crystal, symmetry, system, theory, remark, result
MoP, "P6₃/mmc, #194", +1% biaxial strain in the (0001) plane, PBEsol, -, lowest optical phonon at the zone centre (negative if imaginary) 177.3 cm⁻¹
PbCdSSe, "P3m1, #156", "+1% uniaxial strain along [11-20], other dimensions held", r2SCAN, doubtful, electron effective mass 0.28 m_e